reaction of TiBr4 with HI to form TiBr3I and HBr in the gas phase by ωB97X-D3(BJ) → Ti-Br distance (reacting bond in the first reactant) 2.30 Å, Ti-Br Mayer bond order (reacting bond in the first reactant) 1.24, Hirshfeld charge on the Ti in the first reactant 0.30 e, H-I distance (reacting bond in the second reactant) 1.61 Å, H-I Mayer bond order (reacting bond in the second reactant) 0.99
gaseous TiBr(OMe)3 by PBE0-D3(BJ) → Ti-Br distance (centre to ligand) 2.396 Å, Ti-O distance (centre to ligand) 1.766 Å, intrinsic atomic orbital charge on the central Ti 1.40 e, Bader charge on the central Ti 2.23 e
intermediate in the gas-phase ligand-exchange reaction TiBr4 + Al(C2H5)3 → Ti(C2H5)Br3 + Al(C2H5)2Br, in the singlet state, with the new bonds and those yet to be cleaved by ωB97X-D3(BJ) → Ti-Br distance (bond that the reaction breaks) 2.71 Å, Ti-Br Mayer bond order (bond that the reaction breaks) 0.55, Al-C distance (bond that the reaction breaks) 2.03 Å, Al-C Mayer bond order (bond that the reaction breaks) 0.65, Ti-C distance (bond that the reaction forms) 2.44 Å, Ti-C Mayer bond order (bond that the reaction forms) 0.51
the product complex of the gas-phase abstraction TiBr4 + CH3 → TiBr3 + CH3Br, doublet by ωB97X-D3(BJ) → Ti-Br distance (bond that the reaction breaks) 2.56 Å, Ti-Br Mayer bond order (bond that the reaction breaks) 0.52, C-Br distance (bond that the reaction forms) 1.94 Å, C-Br Mayer bond order (bond that the reaction forms) 0.95
gas-phase ligand-exchange reaction TiBr4 + Si2H6 → TiHBr3 + SiH3SiH2Br by ωB97X-D3(BJ) → Ti-Br distance (reacting bond in the first reactant) 2.30 Å, Ti-Br Mayer bond order (reacting bond in the first reactant) 1.24, Hirshfeld charge on the Ti in the first reactant 0.30 e, Si-H distance (reacting bond in the second reactant) 1.49 Å, Si-H Mayer bond order (reacting bond in the second reactant) 0.95, Hirshfeld charge on the Si at the reaction site in the second reactant 0.2 e
saddle point of the gas-phase TiBr4 + (CH3)3CNH2 → Ti((CH3)3CNH)Br3 + HBr protolysis step, on the singlet potential energy surface by ωB97X-D3(BJ) → Ti-Br distance (breaking bond) 3.39 Å, Ti-Br Mayer bond order (breaking bond) 0.23, H-N distance (breaking bond) 1.39 Å, H-N Mayer bond order (breaking bond) 0.27, Ti-N distance (forming bond) 1.92 Å, Ti-N Mayer bond order (forming bond) 0.96
the gas-phase ligand exchange TiBr4 + AlI3 → TiBr3I + AlBrI2 by ωB97X-D3(BJ) → Ti-Br distance (reacting bond in the first reactant) 2.30 Å, Ti-Br Mayer bond order (reacting bond in the first reactant) 1.24, Hirshfeld charge on the Ti in the first reactant 0.30 e, Al-I distance (reacting bond in the second reactant) 2.43 Å, Al-I Mayer bond order (reacting bond in the second reactant) 1.29, Hirshfeld charge on the Al in the second reactant 0.35 e
the transition state of the gas-phase abstraction TiBr4 + CH3 → TiBr3 + CH3Br, doublet path by ωB97X-D3(BJ) → Ti-Br distance (breaking bond) 2.31 Å, Ti-Br Mayer bond order (breaking bond) 1.14, C-Br distance (forming bond) 2.53 Å, C-Br Mayer bond order (forming bond) 0.31
gaseous [TiBr4]2 by PBE0-D3(BJ) → Ti-Br distance (centre to ligand) 2.310 Å, intrinsic atomic orbital charge on the central Ti 1.04 e, Bader charge on the central Ti 1.91 e, distance between the two central atoms 5.033 Å